Simulation summary

optB88-vdW run on Bi1 O8 Sc2 W1 (space group Cmmm, orthorhombic), V_Sc^× defect, 24-atom cell, from the pure elements (remark: doubtful: it includes the strain energy of another functional's geometry) finished: defect formation energy = 13.33 eV